[B3LYP-D4/C-PCM] third transition state in the aqueous oxidation of the In-P bond of In(OH)2(H2O)-PH2 (a cluster model of InP) by HO2⁻, 3 further explicit waters, etchant at 1 mol/L, multistep oxidation; at this point: 2 H transfers: In-P distance (bond to the leaving group) = 2.717 Å, magnitude of the imaginary frequency = 716 cm-1
[ωB97X-D3(BJ)] gaseous In(PH3)⁺, singlet, cation of: (phosphine)indium: In-P distance = 2.959 Å